Computed values

Formula  Symmetry  System  Functional  Result
Bi2AsTe  R-3m  neutral He_i, 32-atom cell  rMS-RPBEl  density of electronic states g(E) within roughly 0.4 eV on either side of the Fermi level 0.512 states/eV per atom
Sc2Co3In  P63/mmc  -  LDA  density of electronic states g(E) within roughly 0.4 eV on either side of the Fermi level 1.188 states/eV per atom; spin polarization around the Fermi energy -23.21 %; maximum local spin moment 0.406 Bohr magnetons